Y2NiGaSn5 (space group Amm2) was studied in Eliashberg theory (on r²SCAN's linear response, with PBEsol's spin-orbit correction), where its Sommerfeld coefficient γ (r2SCAN, SOC-corrected where applicable) equals 10.59 mJ/(mol K²), its Tc (anisotropic Eliashberg, r2SCAN, any SOC correction included) equals 0.2 K, its electron-phonon coupling parameter λel-ph equals 0.39, its superconducting Tc within the isotropic approximation to Eliashberg theory equals 0.2 K, its London magnetic penetration depth of the defect-free crystal equals 57 nm and its ξ0 (clean limit, r2SCAN + any SOC correction) equals 3320 nm.
AlW (space group P4/nmm) was studied in Eliashberg theory (on r²SCAN's linear response, with PBEsol's spin-orbit correction), where its Sommerfeld coefficient γ (r2SCAN, SOC-corrected where applicable) equals 2.94 mJ/(mol K²), its Tc (anisotropic Eliashberg, r2SCAN, any SOC correction included) equals 0.0 K, its electron-phonon coupling parameter λel-ph equals 0.32, its Tc from the isotropic Eliashberg equations using r2SCAN with any SOC correction applied equals 0.0 K, its λ × mean-squared phonon energy from r2SCAN (SOC correction included, if any) equals 196 meV² and its logarithmic average phonon frequency ω_log equals 20.9 meV.
HfN3Sc2 (space group Immm) was studied in Eliashberg theory (on r²SCAN's linear response, with PBEsol's spin-orbit correction), where its Sommerfeld coefficient γ (r2SCAN, SOC-corrected where applicable) equals 3.30 mJ/(mol K²), its Tc (anisotropic Eliashberg, r2SCAN, any SOC correction included) equals 0.1 K, its electron-phonon coupling parameter λel-ph equals 0.32, its superconducting Tc within the isotropic approximation to Eliashberg theory equals 0.0 K, its λ × mean-squared phonon energy from r2SCAN (SOC correction included, if any) equals 842 meV² and its ω_log (r2SCAN, with any SOC correction) equals 43.5 meV.
La12Ni6Zn (space group Im-3) was studied in r²SCAN with the coupling to phonons, where its Sommerfeld coefficient γ (r2SCAN, SOC-corrected where applicable) equals 80.10 mJ/(mol K²).
Within Eliashberg theory (on r²SCAN's linear response, with PBEsol's spin-orbit correction), Sb3ZnZr2 (space group P-4m2) is found to have a Sommerfeld coefficient γ (r2SCAN, SOC-corrected where applicable) of 9.37 mJ/(mol K²), a Tc (anisotropic Eliashberg, r2SCAN, any SOC correction included) of 0.8 K, an electron-phonon coupling parameter λel-ph of 0.48, a superconducting Tc within the isotropic approximation to Eliashberg theory of 0.8 K, a clean-limit λL (r2SCAN, SOC-corrected where applicable) of 66 nm and a ξ0 (clean limit, r2SCAN + any SOC correction) of 593 nm.
Within Eliashberg theory (on r²SCAN's linear response, with PBEsol's spin-orbit correction), Hf2IrTc (space group Fm-3m) is found to have a Sommerfeld coefficient γ (r2SCAN, SOC-corrected where applicable) of 1.44 mJ/(mol K²), a Tc (anisotropic Eliashberg, r2SCAN, any SOC correction included) of 0.0 K, an EPC constant λ (r2SCAN, SOC-corrected where applicable) of 0.08, a Tc from the isotropic Eliashberg equations using r2SCAN with any SOC correction applied of 0.0 K, a λ⟨ω²⟩ of 35.9 meV² and an ω_log (r2SCAN, with any SOC correction) of 18.4 meV.
Within Eliashberg theory (on r²SCAN's linear response, with PBEsol's spin-orbit correction), La3Ta2N6 (space group I4/mmm) is found to have a Sommerfeld coefficient γ (r2SCAN, SOC-corrected where applicable) of 4.40 mJ/(mol K²), a Tc (anisotropic Eliashberg, r2SCAN, any SOC correction included) of 0.6 K, an electron-phonon coupling parameter λel-ph of 0.406, a Tc from the isotropic Eliashberg equations using r2SCAN with any SOC correction applied of 0.5 K, a clean-limit λL (r2SCAN, SOC-corrected where applicable) of 86 nm and a ξ0 (clean limit, r2SCAN + any SOC correction) of 1199 nm.
AlMg (space group P4/mmm) was studied in r²SCAN with the coupling to phonons, where its Sommerfeld coefficient γ (r2SCAN, SOC-corrected where applicable) equals 2.50 mJ/(mol K²).